crystal & space group & system & theory & band gap by r2SCAN+U+V [eV] \\
\hline
Tl2FeIF4 & P4/mmm, tetragonal & element: Fe & r²SCAN+U+V (U and V by linear response) & 1.93 \\